Formula	Space group	System	Theory	Result
Hf$_{4}$C$_{3}$N	#166	-	DFT-PBE	N(E) within ~0.2 eV of E$_{F}$ 0.146 states/eV per atom
CoCuRuTa	#47	at 7.5 GPa	DFT-r2SCAN	N(E) within ~0.2 eV of E$_{F}$ 0.409 states/eV per atom; avg. Fermi velocity v$_{F}$ 4.016 10⁵ m/s; degree of spin polarisation around E$_{F}$ -55.33 %; largest single-site spin moment (m$_{max}$) 1.081 Bohr magnetons